Within r2SCAN+rVV10+SOC, Mg substituting for B in free-standing single-layer h-BN (remark: the conduction band edge is a weakly bound state; such values missed their lab check) is found to have a transition level below conduction band (+1/0) of 5.50 eV and a transition level below conduction band (0/-1) of 3.60 eV.
Within DFT (r2SCAN), nitrogen incorporated in place of oxygen in a low-density amorphous InGaZnO₄ network (mass density 5.24 g/cm³) (in place of an O atom that had two Ga neighbors at 1.84 and 1.84 Å and one Zn neighbor at 2.04 Å) (remark: a learned potential made the glass; not checked against measurements, and a related check on crystals missed; the RPA puts such levels lower in energy; one site in one model) is found to have a transition level below conduction band (+1/-1) of 0.55 eV.
the O₂ interstitial in amorphous In-Zn oxide with a cation ratio of In:Zn = 1:3 (adjacent to a void, where the charge 0 state is a triplet O₂ molecule with one O bound to Zn (2.47 Å) and one bound to no metal) was studied in DD-PBE0 (remark: a learned potential made the glass; not checked against measurements, and a related check on crystals missed; one site in one model), where its transition level below conduction band (0/-1) equals 0.81 eV.
Within HSE06 (relaxed in HSE06), substitutional F on the O site in amorphous In-Ga-O (In:Ga = 1:1) (in place of an O atom that had two Ga neighbors at 1.84 and 1.84 Å and one In neighbor at 2.18 Å) (remark: a learned potential made the glass; not checked against measurements; one site in one model) is found to have a transition level below conduction band (+1/-1) of -0.61 eV.